Computed values

According to PET-OMAD-S (machine-learned potential), Ga<sub>4</sub>Mo<sub>2</sub>Ti<sub>5</sub>Hf in C2/m (+0.8% (001) biaxial strain) has a softest optical mode frequency at q = 0 (negative if unstable) of 68.27 cm^-1. According to r2SCAN, GaCuNiLa in R3m (-3% uniaxial strain parallel to [1-100]) has a cell volume per atom of 18.7 A^3/atom.